Computed values

At the DFT-PBEsol level, O5Sc2Sr2 (C2/m, No. 12) shows a S-wave velocity of the polycrystalline material of 3.556 km s⁻¹ and a ΘD (elastic) of 494.0 K.

According to DFT-PBEsol, SeTe5Zn6 (Cm, No. 8) has a S-wave velocity of the polycrystalline material of 2.068 km s⁻¹ and a ΘD (elastic) of 229.3 K.

At the DFT-PBEsol level, Sr3CdIn6O12Te (R3m) shows a S-wave velocity of the polycrystalline material of 1.355 km s⁻¹ and a ΘD (elastic) of 163.2 K.

At the Stillinger-Weber (force field) level, Cd4Hg2S3SeTe2 (Cm, No. 8) shows a S-wave velocity of the polycrystalline material of 2.006 km s⁻¹ and a ΘD (elastic) of 219.2 K.

At the DFT-PBEsol level, Ag2Au2Ba2Ge3Sn (C2, No. 5) shows a S-wave velocity of the polycrystalline material of 1.952 km s⁻¹ and a ΘD (elastic) of 227.9 K.

According to DFT-PBEsol, CdMgS4Zn2 (Amm2, No. 38) has a S-wave velocity of the polycrystalline material of 2.504 km s⁻¹ and a ΘD (elastic) of 301.9 K.

According to DFT-PBEsol, BrFrI2Rb2 (Cm, No. 8) has a S-wave velocity of the polycrystalline material of 1.126 km s⁻¹ and a ΘD (elastic) of 102.5 K.

According to DFT-r2SCAN, GaSrZn2 (R-3m, No. 166) has a S-wave velocity of the polycrystalline material of 2.109 km s⁻¹ and a ΘD (elastic) of 247.4 K.

According to PET-OMAD-S (machine-learned potential), CGe5SiSn (Pm, No. 6) has a S-wave velocity of the polycrystalline material of 2.847 km s⁻¹ and a ΘD (elastic) of 344.8 K.

According to DFT-PBEsol, C6Ca3Mg (Pm, No. 6) has a S-wave velocity of the polycrystalline material of 2.841 km s⁻¹ and a ΘD (elastic) of 383.3 K.

According to DFT-HSE06, GaLiTiZn (Pmmm, No. 47) has a S-wave velocity of the polycrystalline material of 3.001 km s⁻¹ and a ΘD (elastic) of 401.4 K.

According to DFT-PBEsol, CdZn2STeSe (C2) has a S-wave velocity of the polycrystalline material of 2.058 km s⁻¹ and a ΘD (elastic) of 235.5 K.

According to PET-OMAD-S (machine-learned potential), SnPbTe2 (P4/mmm) has a S-wave velocity of the polycrystalline material of 1.678 km s⁻¹ and a ΘD (elastic) of 175.0 K. As measured, Pb0.50Sn0.50Te (alloy, NaCl structure, Fm-3m) has a Debye temperature of 181.7 K (from elastic constants, from room-temperature elastic constants).

According to DFT-PBEsol, ordered BaSe0.25Te0.75 (Pmmm, No. 47) has a S-wave velocity of the polycrystalline material of 1.900 km s⁻¹ and a ΘD (elastic) of 183.7 K.

According to PET-OMat-S (machine-learned potential), C5NY4Zr2 (Cm, No. 8) has a S-wave velocity of the polycrystalline material of 3.956 km s⁻¹ and a ΘD (elastic) of 531.6 K.

According to DFT-PBEsol, Ca6OSSi2 (C2/m, No. 12) has a S-wave velocity of the polycrystalline material of 3.128 km s⁻¹ and a ΘD (elastic) of 362.8 K.

According to MACE-MPA-0 (machine-learned potential), Ge2PbSi2Sn (P-1, No. 2) has a S-wave velocity of the polycrystalline material of 1.886 km s⁻¹ and a ΘD (elastic) of 211.2 K.

At the DFT-PBEsol level, Cd3PbSe4 (Cm, No. 8) shows a S-wave velocity of the polycrystalline material of 1.281 km s⁻¹ and a ΘD (elastic) of 140.9 K.

According to MACE-MPA-0 (machine-learned potential), As3Ba4PSc4 (I4mm, No. 107) has a S-wave velocity of the polycrystalline material of 1.760 km s⁻¹ and a ΘD (elastic) of 182.2 K.

According to SevenNet-0 (machine-learned potential), ordered CrTe1.25Se0.75 (R3, No. 146) has a S-wave velocity of the polycrystalline material of 2.198 km s⁻¹ and a ΘD (elastic) of 257.3 K.

According to PET-MAD-S 1.6+D3(BJ) (machine-learned potential), K2SSe3SnTh (Pm, No. 6) has a S-wave velocity of the polycrystalline material of 2.236 km s⁻¹ and a ΘD (elastic) of 237.9 K.

According to PET-OMAD-S+D3(BJ) (machine-learned potential), Al2As3Na6P (Cm, No. 8) (remark: doubtful: it relaxed to a cell whose proportions differ from the given one's by over 8%) has a S-wave velocity of the polycrystalline material of 2.359 km s⁻¹ and a ΘD (elastic) of 281.0 K.

At the DFT-PBEsol level, Ag3Ba4LiP4 (Imm2, No. 44) shows a S-wave velocity of the polycrystalline material of 2.515 km s⁻¹ and a ΘD (elastic) of 284.1 K.

At the DFT-HSE06 level, OSe5Ti6 (P-62m, No. 189) shows a S-wave velocity of the polycrystalline material of 3.741 km s⁻¹ and a ΘD (elastic) of 494.8 K.